Computed values

| Compound | Symmetry | Functional | Result |
|---|---|---|---|
| Sr₃CaS₃O | Amm2, no. 38 | DFT (r2SCAN) | mean distance from S to its 6 nearest neighbours 2.950 Å |
| Ra4Sr2Se3S3 | C2 | DFT (PBEsol) | mean distance from S to its 6 nearest neighbours 3.207 Å; mean distance from Se to its 6 nearest neighbours 3.263 Å |
| Pb₆Se₂S₃ | C2, no. 5 | DFT (r2SCAN) | mean distance from S to its 6 nearest neighbours 2.981 Å; mean distance from Se to its 6 nearest neighbours 3.039 Å |